DFT results

Q: What does PBEsol give for CoPdSi [P4/nmm, No. 129]?
A: The elastic constant C33 is 337.9 GPa, the elastic constant C44 is 72.12 GPa, the Poisson's ratio (Hill average) is 0.346, the longitudinal speed of sound in a polycrystal is 5.991 km/s, the transverse speed of sound in a polycrystal is 2.907 km/s and the elastic Debye temperature is 420.6 K.

Task: estimate the HSE06 result for Ba₂TeSe [P4/mmm, No. 123].
Answer: energy of mixing from BaTe and BaSe in the Pm-3m structure 33.92 meV/atom